{"compound": "CaMgSi2O6", "space_group": "C2/c, No. 15", "system": "(110) face, O-terminated, with Ca beneath", "method": "r²SCAN", "surface relaxation Δz of the outer O atoms (relative to the slab center, outward positive) [Å]": 0.04}
{"compound": "α-Zn3V2O8", "system": "(130) face, terminated by O (out of ZnO2), with O (out of VO), Zn, a half layer of O, V (out of VO), O, ZnO (out of ZnO2) and O beneath", "method": "r²SCAN", "surface relaxation Δz of the outer O atoms (relative to the slab center, outward positive) [Å]": -0.13}